compound; system; method; remark; result
amorphous HfO2 with 6.7 OH per nm²; "reaction O-[C3H7Cl2Si]* + HfCl4 → O-HfCl3* + [C3H7Cl2Si]Cl* at a full inhibitor layer of trichloro(propyl)silane (bound by Si(nPr)Cl3 + H* → SiC3H7Cl2* + HCl; 2.5 per nm²), less one molecule per cell,, 1.19 nm² cell"; rev-vdW-DF2//r²SCAN+rVV10; "not checked against measurements; an unconfirmed saddle; one patch of a glass that a learned potential made"; "saddle-point energy relative to the isolated reactants -0.22 eV; transition-state energy relative to the adsorbed state 1.27 eV"
clean W(110) surface; "reaction C4H11O3Si* + H2 → Si(nBu)(OH)3 + H* at a full inhibitor layer of butyltrihydroxysilane (bound by Si(nBu)(OH)3 → SiC4H11O3* + ½ H2; 5.4 per nm²), 1.48 nm² cell"; optB88-vdW//r²SCAN+rVV10; "r2SCAN+rVV10 missed its lab check on layers' densities and losses; a higher saddle may lie on the way"; "saddle-point energy relative to the isolated reactants 1.58 eV; highest barrier measured from an on-path minimum 1.54 eV"
clean Ru(0001) surface; "reaction [C3H5O]* + Ru(tmm)(CO)3 → [C3H5O]Ru(tmm)(CO)2* + CO (Ru(tmm)(CO)3 = tricarbonyl(trimethylenemethane)ruthenium) at a full inhibitor layer of acetone (bound by acetone → C3H5O* + ½ H2; 4.4 per nm²), less one molecule per cell,, 1.57 nm² cell, gas at 10 Pa"; transition-state theory on r²SCAN+rVV10; "not checked against measurements; a lower path may exist; from a constrained structure, not a true saddle; the top may be a constrained point on the way into the layer; with estimated vibrations"; "log10 A (s⁻¹), reaction from the adsorbed state, 250 °C 12.5; log10 of the forward rate constant from the adsorbed state (s⁻¹) at 250 °C 8.9"
clean TiN(100) surface; "reaction Co(iPr-amd)2 → C16H33CoN4* + H* (by C-H scission, with the H going to the surface's N; Co(iPr-amd)2 = bis(N,N'-diisopropylacetamidinato)cobalt), 1.78 nm² cell"; rev-vdW-DF2//r²SCAN+rVV10; r2SCAN+rVV10 missed its lab check on barriers; saddle-point energy relative to the isolated reactants -1.75 eV
bare Cu(111); "reaction TiI4 → TiI3* + I* at a full inhibitor layer of butanethiol (bound by BuSH → C4H9S* + ½ H2; 6.1 per nm²), less one molecule per cell,, 1.48 nm² cell, gas at 10 Pa"; transition-state theory on r²SCAN+rVV10; "not checked against measurements; an inhibitor lifts off the surface, over an unknown barrier; from a constrained structure, not a true saddle; includes a rearrangement of the surface; other bonds change too; the inhibitors move aside, over an unknown barrier; the top may be a constrained point on the way into the layer; with estimated vibrations"; "log10 A (s⁻¹), reaction from the adsorbed state, 400 °C 13.5; log10 of the forward rate constant from the adsorbed state (s⁻¹) at 400 °C 1.5"
methylated a-SiO2 slab modeling SiOCH, bearing 2.8 Si-CH3 groups and 1.4 OH groups per nm²; "bis(hexafluoroacetylacetonato)copper adsorbed on a full inhibitor layer of (dimethylamino)trimethylsilane (bound by SiMe3(NMe2) + H* → SiC3H9* + C2H7N; 0.7 per nm²), 1.45 nm² cell"; ωB97M-V//r²SCAN+rVV10; "not checked against measurements; crowded by its periodic images; one patch of a glass that a learned potential made; the slab may have a lower form"; energy change on adsorption of the intact molecule (negative if bound) -1.08 eV
clean Mo(110) surface; "reaction AlCl3 → AlCl* + Cl* + Cl* at a full inhibitor layer of (dimethylamino)trimethylsilane (bound by SiMe3(NMe2) → SiC5H14N* + ½ H2; 2.0 per nm²), 1.54 nm² cell"; optB88-vdW//r²SCAN+rVV10; "not checked against measurements; a higher saddle may lie on the way; the inhibitors move aside, over an unknown barrier"; "saddle-point energy relative to the isolated reactants -1.96 eV; transition-state energy relative to the adsorbed state 0.04 eV"